Crystal & Space group & Case & Functional & Band gap of the r2SCAN run from which G0W0 starts [eV] \\
\hline
copper manganese oxide CuMnO$_{3}$ & P-1, triclinic & start: r²SCAN & DFT (r2SCAN) & 0.17 \\